r2SCAN run on Ag1 Gd1 In1 (space group #189) finished: mean atomic volume = 24 Å³ per atom